Simulation summary

When YGa4 (P21/m) is calculated with GGA-PBEsol, the enthalpy of formation is -0.46 eV/atom.
We ran r²SCAN on Co3AgCu4 (Pmm2) (remark: doubtful: it includes the strain energy of another functional's geometry) and found that its enthalpy of formation is 0.21 eV/atom.
When TiNiCuAl (P-3m1) is calculated with TM (remark: doubtful: it includes the strain energy of another functional's geometry), the enthalpy of formation is -0.39 eV/atom.
We ran HSE on Hf3Fe4In (R-3m) and found that its enthalpy of formation is 0.26 eV/atom.
We ran SCAN on Y3Au2Cd3 (P-62m) (remark: doubtful: it includes the strain energy of another functional's geometry) and found that its enthalpy of formation is -0.78 eV/atom.
We ran AM05 on RbK4CuBi2 (R-3m) and found that its enthalpy of formation is -0.26 eV/atom.
When Zr8FeCoZn2 (I4/mmm) is calculated with r²SCAN, the enthalpy of formation is -0.17 eV/atom.
When Ga5N3P2 (R3m) is calculated with r²SCAN, the enthalpy of formation is -0.35 eV/atom.
We ran PET-OMat-S (machine-learned potential) on FeRh2Al (P4/mmm) and found that its enthalpy of formation is -0.57 eV/atom.
We ran vdW-DF2 on Cu3TaSe4 (I-42m) and found that its enthalpy of formation is -0.43 eV/atom.
When Sc5HfAu4 (P4/mmm) is calculated with PET-OMat-S (machine-learned potential), the enthalpy of formation is -0.64 eV/atom.
When Cs2YbBrCl3 (Cmme) is calculated with GGA-PBEsol, the enthalpy of formation is -2.25 eV/atom.
We ran rMS-RPBEl on CaPdAgSn2 (I-4m2) and found that its enthalpy of formation is -0.50 eV/atom.
When CBrN (R3m) is calculated with rVV10, the enthalpy of formation is 0.30 eV/atom. As measured, CBrN (Pmmn) has a formation enthalpy of 33.58 kcal/mol (298 K).
When Nd3FeSn (Pm-3m) is calculated with GGA-PBEsol (remark: doubtful), the enthalpy of formation is -0.39 eV/atom.
When C9H7N3OSe (P-1) is calculated with DFT-LDA (remark: doubtful: it includes the strain energy of another functional's geometry), the enthalpy of formation is -0.15 eV/atom.